Calculated properties

Compound & Case & Theory & Distance r(N–O) to the 2 nearest O atoms adjacent to N or to its site before relaxation [angstrom] & N···O contact distance for the 3rd to 4th closest of the O atoms adjacent to N or to its site before relaxation [angstrom] \\
\hline
c-indium sesquioxide & interstitial N (N$_\text{i}$), charge state +3 & DFT-PBEsol & 1.28 & 2.52 \\